{"compound": "[Zn(C₅H₇O₂)(OH)(H₂O)₃] dissolved in water", "system": "octahedral, singlet, ligand bound by 2 carbonyl O; ligand, in any protonation state: acetylacetonate", "method": "ωB97M-V/SMD//B3LYP-D4 with no outer waters", "lowest Wiberg bond order from Zn to the ligand's carbonyl O": 0.12, "highest Wiberg bond order from Zn to the ligand's carbonyl O": 0.14, "Wiberg bond order of the Zn–hydroxide bond": 0.22, "WBI for the Zn–O_water bond": 0.07}